DFT results

[r2SCAN] LaIrIn₅ (#123): absorption of a small sphere in water (400 to 700 nm) = 16 μm²/μm³, absorption of a small sphere in water (700 to 1350 nm) = 5.4 μm²/μm³